[r2SCAN] MoN [No. 62], bound Ar–vacancy pair, with the vacancy on the Mo site,, Ar next to 6 N and 8 Mo: d_min(Ar-N) = 2.42 Å, d_min(Ar-Mo) = 2.74 Å, distance from Ar to the nearest ideal Mo lattice site (vacant) = 0.15 Å